First-principles data

r2SCAN on r2SCAN+rVV10 geometries gives 2H-WSe2 (P63/mmc) with Re on 12.5% of the W sites (2.0×10²¹ cm⁻³) (bulk layered crystal, periodic array of neutral dopants, at the undoped r2SCAN+rVV10 lattice, site symmetry mm2, no spin-orbit coupling) (remark: not checked against measurements; another form is close in energy, and other methods may prefer it; its carriers are neither clearly free nor bound) a mean energy of the Re d level in the conduction band relative to the VBM of 1.89 eV, an onset of the Re d band within the conduction band, measured from the valence band top of 1.47 eV, an E_max(Re d level in CB) − Ev of 2.54 eV, a degree of filling of the Re d-derived band lying in the conduction band of 0.0 % and a degree of localisation on Re of the Re d level in the conduction band of 32 %.